Compound & Space group & Case & Method & Remark & Formation energy [eV] \\
\hline
wurtzite MgO & P63mc & neutral Mg vacancy, 36-atom cell, Mg-rich & PBE+D3(BJ) & doubtful: it includes the strain energy of another functional's geometry & 9.2 \\
trigonal MoS$_{3}$SeTi & P3m1, trigonal & neutral Se-on-Mo antisite, 24-atom cell, from the pure elements & r2SCAN+D3(BJ) & - & 5.8 \\
cubic ordered Mg$_{0.5}$Cd$_{0.5}$Al$_{2}$O$_{4}$ & F$\bar{4}$3m, cubic & neutral Mg-on-Al antisite, 28-atom cell, from the pure elements & r²SCAN & - & 3.4 \\
trigonal As$_{2}$Ga$_{3}$P & P3m1, trigonal & neutral P-on-As antisite (site 1 of 2), under -0.75% of biaxial strain in the (0001) plane ({111} on the underlying cubic axes), 24-atom cell, from the pure elements & PBE & - & -0.2 \\
Cd3SeTe2 & P3m1 & neutral Cd vacancy (next to 3 Se and 1 Te), 24-atom cell, from the pure elements & PET-OMat-S+D3(BJ) (machine-learned potential) & - & 2.8 \\
VWGe2Si2 & Amm2 & neutral Si-on-W antisite, 36-atom cell, from the pure elements & PBE & - & 3.4 \\
α-silicon nitride & - & neutral N self-interstitial, 28-atom cell, Si-rich & PET-OMat-S (machine-learned potential) & - & 7.0 \\
Sc5Al3N8 & P-6m2 & neutral N vacancy (site 4 of 5), 48-atom cell, from the pure elements & LDA & doubtful: it includes the strain energy of another functional's geometry & 4.0 \\
Mo2SeTe3 & P3m1 & neutral Te vacancy (site 1 of 3), 24-atom cell, from the pure elements & vdW-DF & doubtful: it includes the strain energy of another functional's geometry & 1.7 \\
trigonal ordered WS$_{0.5}$SeTe$_{0.5}$ & P3m1, trigonal & neutral Te-on-Se antisite (site 1 of 2), 24-atom cell, from the pure elements & rev-vdW-DF2 & - & 0.8 \\
trigonal CHf$_{2}$N$_{2}$Nb & P3m1, trigonal & neutral C self-interstitial, 24-atom cell, from the pure elements & r²SCAN & - & 4.0 \\
orthorhombic NbS$_{8}$W$_{3}$ & Pmm2, orthorhombic & neutral W vacancy (site 2 of 3), 24-atom cell, from the pure elements & r2SCAN+D3(BJ)-ATM+SOC & doubtful: it includes the strain energy of another functional's geometry & 6.4 \\